At the DFT (r2SCAN) level, Sb in place of P at the interface of In0.5Al0.5P on In0.5Ga0.5P(001) (1.55×10¹⁴ per cm²) shows an energy relative to the main interface site (in place of P, in the interior of In0.5Ga0.5P) of 0.00 eV, an energy relative to the main interface site (in place of P, in the seventh atomic layer of In0.5Ga0.5P) of 0.00 eV, an energy relative to the main interface site (in place of P, in the third atomic layer of In0.5Ga0.5P) of 0.00 eV, an energy relative to the main interface site (in place of P, in the first atomic layer of In0.5Ga0.5P) of 0.09 eV, an energy relative to the main interface site (in place of P, in the second atomic layer of In0.5Al0.5P) of 0.19 eV and an energy relative to the main interface site (in place of P, in the interior of In0.5Al0.5P) of 0.19 eV. According to DFT (r2SCAN), a-Hf0.9Y0.1O1.95/GaN (remark: a learned potential made the glass) has an insulator density of 8.477 g/cm³ and an insulator's optical permittivity of 4.051. At the r2SCAN+rVV10 level, a film of Pnma P2O5(100) on P3_121 Te(10-10) shows a work of separation of 0.13 J/m², a shortest distance across of 3.09 Å and an interface dipole of -0.02 eV. According to r2SCAN+rVV10, a film of Cmcm ZrTe5(010) on Fm-3m Co2MnSi(111) has a work of separation of 2.14 J/m², a shortest distance across of 2.48 Å and a contact potential of 0.51 eV.